HSE06@PBE gives the (010) ordered Al0.5Ga0.5As surface (Cm) (film thickness 4.0 Å) an ionization potential of 6.06 eV.
DFT-r2SCAN predicts that B2SiV5 (Fmmm) has a density of states within about 0.4 eV of the Fermi level of 0.399 states/eV per atom.